First-principles data

## Pd3AuSn2 [P-3m1], -2% uniaxial strain along [1-100]
DFT (PBEsol) results
average strain perpendicular to the loading direction: 0.866 %

## ZrSiC2 [P3m1], P3m1 order with 38% unlike pairs
MACE-MPA-0 (machine-learned potential) results
cell volume per atom: 13.6 Å3/atom

## Co3 Lu3 Sb4 [I-43d]
DFT (PBE) results
magnetic moment per atom: 0.05 μB per atom

## Co12 P7 Ta2 [P-6]
SevenNet-0 (machine-learned potential) results
bulk modulus B0: 216 GPa

## C3 Co17 Gd2 [R-3m]
PBE+U results
magnetic moment per atom: 0.27 μB per atom

## Sb2Te3 [C2/c], at 2 GPa
rev-vdW-DF2 results
remark: doubtful
DOS within ~0.2 eV of EF: 0.384 states/eV per atom
relative enthalpy ΔH vs. the R-3m polymorph: 105.6 meV/atom

## Au1 Ni1 O2 [P63/mmc]
DFT (PBEsol) results
a: 2.918 angstrom
unit-cell edge length c: 12.10 angstrom
ρ_calc: 10.71 g/cm^3
nearest-neighbor distance averaged over all atoms: 1.971 angstrom

## Co2InBi [P21], at 4 GPa
DFT (PBE) results
a: 5.067 angstrom
b lattice parameter: 5.059 angstrom
unit-cell edge length c: 5.119 angstrom
ρ_calc: 11.19 g/cm^3
nearest-neighbor distance averaged over all atoms: 2.598 angstrom

## Ge1 Pt4 Si3 [Pmc21]
SevenNet-0 (machine-learned potential) results
formation enthalpy: -0.63 eV per atom

## wurtzite MgTe [P63mc]
B3LYP results
calculated lowest direct band-gap energy E_dir: 3.763 eV
measured: band gap 3.49 eV (β, wurtzite, direct)

## Co1 Ni1 Pd1 [P3m1]
DFT (PBE) results
DOS within ~0.2 eV of EF: 1.267 states/eV per atom
average electron speed at the Fermi level: 2.915 10⁵ m/s
spin polarization near EF: -72.84 %
maximum spin magnetic moment on a single atom: 1.863 μB
isotropically averaged Drude plasma energy: 6.199 eV
Drude ħω_p (ab-plane component): 6.562 eV

## Ta3W2C5 [Immm]
DFT (r2SCAN) results
DOS within ~0.2 eV of EF: 0.378 states/eV per atom